Simulation summary

* tetragonal CuTaZrHf (I4/mmm): r²SCAN+SOC (remark: doubtful: the cell and its end members may not have kept one structure) E_mix (ref. HfZr2Cu and HfTa2Cu, both P4/mmm) 36.30 meV atom⁻¹